When Zn$_{6}$Se$_{2}$Te$_{3}$S (space group P1) is calculated with GGA-PBEsol (remark: doubtful), the ε$_{s}$ is 11.1.

We ran r²SCAN on ordered KSnTe$_{0.5}$Se$_{2.5}$ (space group P1) and found that its ε$_{s}$ is 12.0.

When Li$_{3}$NbS$_{3}$Te (space group R3m) ((0001) in-plane biaxial strain of -1%) is calculated with GGA-PBEsol, the ε$_{s}$ is 4.5.

We ran GGA-PBEsol on NaBa2CsCl6 (space group R3) and found that its ε$_{s}$ is 6.6.

When cubic pyrochlore calcium pyrotantalate (-3% [111] uniaxial strain) is calculated with GGA-PBEsol, the ε$_{s}$ is 79.1. In the lab, unstrained Ca2Ta2O7 (monoclinic weberite polytype) shows a static permittivity of 22.6 (ceramic, microwave frequency, corrected for porosity).

When Zn4SeS3Br4 (space group P1) is calculated with GGA-PBEsol, the ε$_{s}$ is 8.4.

When KAgTl$_{2}$O$_{2}$ (space group Cm) (same cell size and shape as KNaTl$_{2}$O$_{2}$) is calculated with r²SCAN, the ε$_{s}$ is 13.9.

When ordered Mg$_{0.6}$Zn$_{0.4}$S (space group I$\bar{4}$m2) is calculated with r²SCAN, the ε$_{s}$ is 7.2.

When YSbO$_{3}$ (space group R3m) (P = 1.5 GPa) is calculated with LDA, the ε$_{s}$ is 8.9.

We ran r2SCAN+D4 on ordered Cs$_{0.2}$Rb$_{0.8}$Cl (space group Immm) and found that its ε$_{s}$ is 5.0.

When CaIn$_{2}$TiO$_{6}$ (space group R3) (P = 6 GPa) is calculated with GGA-PBEsol, the ε$_{s}$ is 16.4.

We ran r2SCAN+D4 on RbSrTlCl₆ (space group P312, #149) (at the lattice parameters of CsSrTlCl₆) and found that its ε$_{s}$ is 6.8.